Calculated properties

## low-density amorphous structure of InGaZnO4 at 5.24 grams per cubic centimetre, In atom (with a share of the trapped electrons; neighbours O at 2.10, 2.12 and 2.15 Å; nearest metal Ga at 2.60 Å; 4.62 Å from the defect) at interstitial H (charge -1; as a hydroxyl; nearest metals Ga at 2.5 Å, In at 2.6 Å, In at 2.8 Å, In at 2.8 Å and In at 3.1 Å)
DFT (r2SCAN) results
remark: such values missed their lab check, which had only other elements; a learned potential made the glass; metals trap two of the electrons, and in HSE06 such forms are almost never as stable as charge +1
¹¹⁵In quadrupolar coupling constant C_Q: -329 MHz
ηQ: 0.82